DFT results

the gas-phase dissociative electron attachment e⁻ + InF3(PMe3) → InF2(PMe3)⁻ + F by ωB97M-V//ωB97X-D3(BJ) (remark: not checked against measurements) -> thermochemical threshold E_th(0 K) 2.46 eV
gas-phase dissociative electron attachment e⁻ + MoCl3(OEt) → MoCl2(OEt)⁻ + Cl by r²SCAN-D4//ωB97X-D3(BJ) (remark: not checked against measurements) -> thermochemical threshold E_th(0 K) 2.04 eV
gas-phase dissociative electron attachment e⁻ + HNEtMe → CH3NHCHCH3 + H⁻, parent molecule: ethylmethylamine by B2GP-PLYP-D3(BJ)//ωB97X-D3(BJ) (remark: not checked against measurements) -> thermochemical threshold E_th(0 K) 3.24 eV
gas-phase dissociative ionization e⁻ + Mg(OH)(OiPr) → Mg(OH) + OiPr⁺ (rearranged) + 2 e⁻ by CCSD(T)//ωB97X-D3(BJ) (remark: not checked against measurements) -> thermochemical threshold E_th(0 K) 9.91 eV